First-principles data

Formula  Space group  Case  Theory  Distance from La to its farthest first-shell neighbor [angstrom]  (100) out-of-plane strain [%]
La3TiO4Cl5  Pnma  -2% biaxial strain in the (100) plane  DFT-HSE06  2.276  2.173